amorphous Ga2O3 (a-Ga2O3), Ga atom (bonded to 4 O; 3.11 Å from the defect) at an O vacancy holding one H (charge -1; as H on metal; the missing O was bonded to 3 Ga; nearest metals Ga at 1.4 Å, Ga at 1.7 Å, Ga at 2.1 Å, Ga at 3.1 Å and Ga at 3.5 Å) by DFT (r2SCAN) (remark: such values missed their lab check; a learned potential made the glass; metals trap two of the electrons) → quadrupole coupling C_Q of ⁷¹Ga -10.3 MHz, field-gradient asymmetry η 0.70
Sn in place of one Ti atom 4.6 Å below the Si/Ti-terminated C54-TiSi2(131) surface, axes a < b < c by rev-vdW-DF2 (remark: this method missed its lab check on pure metals) → substitution energy (Sn taken from solid α-Sn, Ti returned to solid Ti) 4.09 eV
bixbyite indium oxide, O-site N (N_O), charge state +3, C1 symmetry by PBEsol at r²SCAN's lattice → bond length N-O (at the defect) 1.270 Å
additional silver atom in the amorphous Al3O3N matrix, charge state +1, averaged over the lowest-energy site in each cell by DFT (r2SCAN) (remark: this method missed its lab check; a learned potential made the glass) → distance from Ag to its nearest atom 2.21 Å
HZO [P-1, #2], interstitial Au (Au_i), alloy with an ordered atomic arrangement by r²SCAN with HSE06 band edges (remark: a lower state may be missing; spin-orbit coupling matters here, and is left out; less sure for a partly filled d or f shell; the carriers may be the host's own; an unsure finite-size correction; the host's gap may be too narrow) → transition level above valence band (+3/+1) 2.11 eV, transition level below conduction band (+3/+1) 3.27 eV
4H-SiC [P63mc], Tc on Si's site, 4H polytype, charge 0, spin 1/2, on the quasi-cubic site of Si, about C1 symmetry, nucleus: Si with 4 C at 1.88 to 1.90 Å, 3.02 Å from the atom with the most spin by hybrid DFT (HSE06) (remark: the isotropic part lacks core polarization) → isotropic ²⁹Si hyperfine coupling a -49.1 MHz, axial ²⁹Si hyperfine coupling b (A∥ = a + 2b) -3.49 MHz
amorphous Ga-Zn oxide (Ga:Zn = 5:1), Ga atom (bonded to 5 O at 1.90 to 1.95 Å), defect-free, quenched sample 5 by LAK on r²SCAN geometries (remark: such values missed their lab check; a learned potential made the glass) → quadrupole coupling C_Q of ⁷¹Ga 17.9 MHz
Cu substituting for Ir at the coincidence interface of IrAl(110) with Ta-terminated WC-type TaN(0001), one solute atom per 1.14 nm², matched at 9:16 surface cells, rotated by 5.9°, TaN strained by -0.4% and -4.2% by DFT (r2SCAN) (remark: this method missed its lab check; an idealized interface, with no sites tried inside the TaN; the host has moments that may be an artifact; the conductor would break within itself first) → Rice-Wang change in the work of separation per solute atom (negative if embrittling) (solute on the IrAl fracture surface) -0.58 eV, change in the work of separation per area (solute on the IrAl fracture surface) -0.08 J/m²
Se-substituted polar orthorhombic Hf0.5Zr0.5O2 (Pca2_1) with Se on 1.56% of the anion sites, no applied stress, one quasirandom Hf16Zr16O63Se supercell, single-domain homogeneous reversal, Pbcm-mediated, O crossing from one side of the cation planes to the other by DFT (LDA) (remark: the same calculation in r2SCAN+rVV10 missed its lab check; real films switch at far lower fields) → intrinsic coercive field from the path's steepest slope (forward) 14.3 MV/cm, intrinsic coercive field from the path's steepest slope (backward) 15.0 MV/cm
reaction of ZrF3I with HI to form ZrF2I2 and HF in the gas phase by CCSD(T)//ωB97X-D3(BJ) (remark: the same calculation in ωB97M-V missed its lab check on activation energies; the saddle lies below the separated products; its basis overbinds saddles with such heavy atoms, so the barrier is probably too low) → activation enthalpy at 298 K (from separated reactants, singlet path) 30.9 kJ/mol
bare monoclinic ZrO2(001), ordered monolayer of the phosphonic acid C8H19O3P (R-PO(OH)2 → RPO3H* + H*, R = octyl, H* on a surface anion) by rev-vdW-DF2 (remark: this kind of calculation missed its lab check; at one density or more, protons moved, so the layer isn't quite the equation's product; at one density or more, includes a rearrangement of the surface) → packing density with the lowest energy per molecule (out of 2.48 and 3.73) 2.48 molecules/nm²
MgZn3Se4 [P-43m], Pd on Zn's site, an ordered alloy, in the growth that favours it most, with chemical potentials relative to the elements of -0.17 eV for Pd and -1.09 eV for Zn by r²SCAN with HSE06 band edges (remark: not checked against measurements) → formation energy with Fermi level at valence band top (charge +1) 1.01 eV, formation energy with Fermi level at valence band top (charge 0) 1.63 eV, formation energy with Fermi level at valence band top (charge -1) 3.16 eV, formation energy with Fermi level at valence band top (charge -2) 5.82 eV, formation energy with Fermi level in mid gap 1.63 eV